First-principles data

Within DFT (r2SCAN), Hf4In2BN [P-3m1, No. 164] is found to have a plasma frequency of 3.61 eV, a rms Fermi velocity of 5.15 ×10⁵ m/s, a resistivity times mean free path of 20.0 ×10⁻¹⁶ Ω m², a lowest plasma frequency of 2.20 eV, a highest plasma frequency of 4.14 eV and a resistivity times mean free path along best axis of 15.7 ×10⁻¹⁶ Ω m².